amorphous SiO$_2$ film surface with an areal OH density of 4.1/nm², reaction O-H* + Ru(chd)(CO)3 → O-Ru(CO)3(chd·H)* (Ru(chd)(CO)3 = tricarbonyl(1,3-cyclohexadiene)ruthenium) at a full inhibitor layer of trimethoxy(propyl)silane (bound by Si(nPr)(OMe)3 + H* → SiC5H13O2* + CH4O; 2.8 per nm²), less one molecule per cell,, 1.45 nm² cell, gas at 10 Pa
functional: transition-state theory on rev-vdW-DF2//r2SCAN+rVV10
remark: not checked against measurements; one patch of a glass that a learned potential made; the product can fall back, so it assumes a further step that takes 1 s; the slab has a lower form; with estimated vibrations
log10 of net reaction events per site per second at 150 °C, disregarding competing reactions: -27.1
log10 of net reaction events per site per second at 250 °C, disregarding competing reactions: -24.8
log10 of net reaction events per site per second at 350 °C, disregarding competing reactions: -23.3